Calculated properties

Hg₅SSeTe₃ in R3m was studied in r²SCAN, where its a equals 4.507 Å, its unit cell dimension c equals 55.19 Å, its mass density equals 7.680 g/cm^3 and its average nearest-neighbor distance equals 2.710 Å.

Within r²SCAN, PbGe₄ in R3m is found to have a theoretical band gap of 0.00 eV.

SrCaLa₄In₂N₂ in I4/mmm (+3.6% uniaxial strain along [110]) was studied in GGA-PBEsol (remark: doubtful: the average over energy may be far from the value at the Fermi level itself, and can even change the other way), where its density of states N(E) averaged over approximately EF ± 0.2 eV equals 0.537 states/eV per atom.

Within GGA-PBEsol, WMoGeSi₃ in Amm2 is found to have a longitudinal acoustic velocity (polycrystalline average) of 7.227 km s⁻¹, a transverse elastic wave velocity in the polycrystal of 4.566 km s⁻¹ and a Debye temperature from elastic constants of 625.1 K.

LaSn₂ in P3̄m1 was studied in SG4, where its density of states N(E) averaged over approximately EF ± 0.2 eV equals 0.674 states/eV per atom, its average electron speed at the Fermi level equals 5.354 10⁵ m/s, its Drude plasma energy ħω_p averaged over directions equals 4.886 eV, its intraband plasma frequency ωp (E ∥ ab) equals 5.243 eV, its ħω_p,c equals 4.078 eV and its direction-averaged ρλ equals 13.56 10⁻¹⁶ Ω m².

Al2AsSb in R3m was studied in MACE-MPA-0 (machine-learned potential), where its elastic stiffness c44 equals 24.63 GPa, its Voigt-Reuss-Hill Poisson ratio ν_VRH equals 0.301, its theoretical Vickers hardness (Hv, empirical model) equals 4.190 GPa, its longitudinal acoustic velocity (polycrystalline average) equals 4.970 km s⁻¹, its transverse elastic wave velocity in the polycrystal equals 2.651 km s⁻¹ and its Debye temperature from elastic constants equals 296.3 K.

Within MACE-MPA-0 (machine-learned potential), Sr4PbS5 in I4/m (remark: without LO-TO splitting) is found to have a top zone-centre optical mode of 207 cm^-1.

Within EAM (force field), TiPtAuAg in I4̄m2 is found to have an elastic stiffness c44 of 49.73 GPa, a Voigt-Reuss-Hill Poisson ratio ν_VRH of 0.398, a longitudinal acoustic velocity (polycrystalline average) of 3.710 km s⁻¹, a transverse elastic wave velocity in the polycrystal of 1.524 km s⁻¹ and a Debye temperature from elastic constants of 201.9 K.